DFT results

crystal & space group & method & remark & ΔE_mix vs. P63mc CdSe and P63mc CdTe [meV/atom] \\
\hline
ordered CdTe0.75Se0.25 & No. 8 & LDA & doubtful: it includes the strain energy of another functional's geometry & 11.92 \\